Calculated properties

| formula | system | functional | remark | result |
|---|---|---|---|---|
| a free-standing (-101) film of 8 cation layers cut from monoclinic (P21/c) HfO2 | with 1 NH3 taken up on each face per 35 Å² cell | LDA on r²SCAN+rVV10 geometries | not checked against measurements | surface energy (mean of both faces, relative to the crystal and free NH3 at 0 K) 1.01 J m-2; E − E_ref (ref.: bulk monoclinic P21/c with isolated NH3 at 0 K) 272.4 meV per cation; E_ads per NH3 on the clean slab (negative if exothermic) -1.531 eV |
| unsupported (011) nanosheet comprising 8 cationic layers of m-Hf0.5Zr0.5O2 (P21/c) | hafnium planes alternating with zirconium planes, each surface carrying 1 NH in place of 1 O per 38 Å² cell | r²SCAN+rVV10 | not checked against measurements | surface energy (mean of both faces, relative to the crystal and free NH3 and H2O at 0 K) 2.32 J m-2; E − E_ref (ref.: bulk monoclinic P21/c with isolated NH3 and H2O at 0 K) 679.9 meV per cation; energy per O-to-NH exchange on the clean film by reaction with NH3 and loss of H2O (products minus reactants) 1.009 eV |
| unsupported (011) nanosheet comprising 8 cationic layers of m-ZrO2 (P21/c) | pristine surfaces, ε_biaxial = +1.5% | one-shot HSE06 on r²SCAN+rVV10 orbitals and geometries | not checked against measurements | surface energy (mean of both faces, relative to the equally strained crystal) 1.42 J m-2; energy above the unstrained bulk P21/c phase 443.8 meV per cation; relative energy of the identically strained bulk counterpart (unstrained monoclinic P21/c bulk taken as zero) 11.5 meV per cation |